vacuum-separated ZrO2 (001) slab containing 6 cation planes and constructed from the antipolar orthorhombic structure (space group Pbca), Miller indices referred to a 10.1 × 5.3 × 5.1 Å cell, 2 H2O adsorbed per 53 Å² surface cell on each side | r2SCAN+rVV10 (remark: not checked against measurements; sensitive to the arrangement of H) | absolute vacuum-level difference between the two surfaces 0.00 eV | ionisation potential shift relative to the clean slab (measured from the bulk valence band maximum, averaged over the two faces) -0.76 eV
monoclinic hafnia (space group P21/c), V_Hf center, μ_tot(q = 0) = 0 μB, μ_tot(q = -1) = 1 μB | HISS (remark: a lower electronic state was found; the carrier changes its orbital on the way; one vibration describes it poorly; the host also self-traps holes; such barriers missed their lab check, and real ones can be far lower) | ΔE_b for hole capture, q = -1 (classical, from potential energy curves along the configuration coordinate) 0.06 eV | Marcus barrier for valence-band hole capture by the -1 charge state 0.09 eV
hydroxylated MgO(111), with 13.1 bridging OH per nm², Hf atom (bonded to 4 Cl, and to 3 O of the surface) of intact adsorbed HfCl4, coverage 1.09 per nm² | PBEsol ΔSCF on r2SCAN+rVV10 geometries (remark: its lab check passed, but had no case like this; its calibration, in a metal, may not carry over; less sure for a transition metal in a compound) | Hf 4f7/2 core-electron binding energy (CEBE) from the adsorbate-free substrate's vacuum level on a scale anchored to one measured line 19.46 eV
tetragonal BTO, Hf_Ba center | r²SCAN (remark: the perfect host is probably unstable at 0 K) | Q_Bader(Hf), q = +2 2.68 e
cubic nickel monoaluminide (NiAl) (space group Pm-3m), vacancy-mediated migration of gallium, substitutional on the Al site, paired with an Al vacancy, chemical potentials limited by the elemental phases or spontaneous vacancy formation, competing compounds neglected | PBEsol on r2SCAN geometries (remark: the same calculation in r2SCAN missed its lab check; an upper bound; diffusion in real samples may be far faster) | Q with thermal equilibrium vacancies (Ni-rich limit) 2.78 eV | Q with thermal equilibrium vacancies (Al-rich limit) 3.89 eV
cubic tantalum nitride, r2SCAN-relaxed structure | r2SCAN + SOC + Boltzmann transport with a constant mean free path (remark: the same calculation in r2SCAN missed its lab check; the lattice has imaginary phonons at 295 K in one or more functionals) | ordinary R_H at 295 K (low-field limit, negative if electron-like) -0.399 ×10⁻¹⁰ m³/C
amorphous phase of In-Ga-Zn-O with 2:1:2 cation stoichiometry, Zn atom (bonded to 4 O at 1.90 to 2.08 Å) (the higher in coupling of 2 such), no defects, quench #4 | LAK on r2SCAN geometries (remark: such values missed their lab check; a learned potential made the glass) | zinc-67 quadrupolar coupling C_Q 18.5 MHz
H-terminated Si(111) (one H per surface Si atom), etch step (*Si)Si(OH)3 + H2O(g) + NH3(g) → *SiH + NH3(g) + Si(OH)4(g) (H2O breaking the last Si-Si back bond, with NH3 as the proton's relay; once the site has reacted with 2 H2O), cell area 1.15 nm² | r2SCAN+rVV10 (remark: may include the relief of strain in an etched pit) | vibrational zero-point energy of the separated products relative to that of the separated reactants 0.00 eV
gallium nitride (GaN), Be_Ga center, in the q = -1 charge state | PBEsol | Be self-force constant along the softest principal axis 9.7 eV/Å² | on-site force constant of Be along the intermediate principal axis 9.9 eV/Å² | on-site spring constant k_max of beryllium in the direction of greatest stiffness 9.9 eV/Å²
β-phase ZrF4(100), ligand transfer F* + TiCl4 → Cl* + TiFCl3, which hands Cl to a top Zr atom (originally bonded to 6 F), 1.54 nm² supercell | transition-state theory on HSE06-D3(BJ)//r2SCAN+rVV10 (remark: r2SCAN+rVV10 missed its lab check on barriers; a higher saddle may lie on the way; a lower path may exist; the products lie above the transition state; the saddle may be that of another motion) | common logarithm of the reaction frequency per free site in s⁻¹ at 250 °C, gas supplied at 1 Torr 4.0 | common logarithm of the reaction frequency per free site in s⁻¹ at 350 °C, gas supplied at 1 Torr 3.4 | log10 k (k in s⁻¹) at 150 °C, starting from the adsorbed state 7.9 | log10 k (k in s⁻¹) at 250 °C, starting from the adsorbed state 8.9 | log10 k (k in s⁻¹) at 350 °C, starting from the adsorbed state 9.5
gas-phase dissociative ionization e⁻ + SiMe2(tBu) → SiMe(tBu)⁺ + CH3 + 2 e⁻ | r2SCAN-D4//ωB97X-D3(BJ) (remark: not checked against measurements) | thermochemical threshold at 0 K 9.92 eV
amorphous InGaZnO4, Zn atom (bonded to 4 O; 3.97 Å from the defect) at an O vacancy (charge 0; the missing O was bonded to 1 In, 1 Ga and 1 Zn; nearest metals In at 1.4 Å, Ga at 1.6 Å, Zn at 2.3 Å, Zn at 2.8 Å and Zn at 3.0 Å) | r²SCAN (remark: not checked against measurements; a learned potential made the glass; with the core hole its sign may differ) | initial-state zinc 1s core-electron binding energy minus its mean value in the film without defects -0.18 eV | defect-induced initial-state shift in the Zn 1s binding energy of the same atom 0.03 eV